Computed values

Q: What does HSE12s+SOC give for M-fergusonite LuNbO4 (ε = +2% along [010], all other strain components zero) (remark: doubtful)?
A: The mean electron mass is 1.37 m_e.

Q: What does DFT-PBEsol give for Cs6RbKAg4P4 (space group No. 8)?
A: The energy of formation is -0.3 eV/atom.

Task: estimate the TASK result for RhPdAs (space group No. 129) (uniaxial strain ε = +1.6% along [100]).
Answer: density of states within about 0.2 eV of the Fermi level 0.140 states/eV per atom

Task: estimate the DFT (r2SCAN) result for LuTiTaO6 (space group No. 163).
Answer: hole mass (harmonic mean over directions) 1.704 m_e

Task: estimate the optPBE-vdW result for BaRhSO6 (space group P312).
Answer: volume 14 Å³/atom

Task: estimate the DFT-PBEsol result for Pb2SnSiP4 (space group I-4) (remark: without LO-TO splitting).
Answer: top optical phonon 467 cm-1

Task: estimate the HSE03 result for Hf2GaAl3 (space group No. 166).
Answer: shear modulus (Hill average) 97.66 GPa, Young's modulus (Hill average) 231.8 GPa, elastic constant C11 251.7 GPa, elastic constant C12 57.48 GPa, elastic constant C13 61.11 GPa and elastic constant C33 247.2 GPa

Task: estimate the DFT (r2SCAN) result for Zr3P (space group No. 82).
Answer: energy of formation -0.9 eV/atom